| Compound | Space group | System | Functional | Remark | Binding energy (positive if they attract) (N_O(+3) + v_O(+2) → N_O–v_O(+5)) [eV] |
|---|---|---|---|---|---|
| monoclinic HfO2 | P21/c | N on O's site next to a vacancy of O | HSE | the host may rearrange around N_O–v_O(+5); the host may rearrange around N_O(+3) | -0.60 |